ordered GaTe₀.₇₅Se₀.₂₅ (P3m1), neutral antisite Ga on the Te sublattice (site 1 of 3), +2.25% biaxial strain in the (0001) plane, 32-atom supercell
functional: PBE+D4
remark: doubtful: the moment doesn't fit the electron count, so bands are partly filled on this k-mesh
net spin moment of the cell: 0.772 μB
largest spin moment on one atom: 0.279 μB

hexagonal LaCl₃, neutral vacancy on the Cl sublattice, 24-site supercell
functional: GGA-PBE
net spin moment of the cell: 0.998 μB
largest spin moment on one atom: 0.158 μB

TlNaO₂ (R3̄m), N atom occupying an O lattice site, 1/14 substitution
functional: GGA-PBE
net spin moment of the cell: 0.999 μB
largest spin moment on one atom: 0.465 μB

K2PtBr4 (P4/mmm), Se substituting for Br, under +2.4% of biaxial strain in the (001) plane (on the ordered crystal's own axes), 12.5% Se
functional: GGA-PBE
net spin moment of the cell: 1 μB
largest spin moment on one atom: 0.274 μB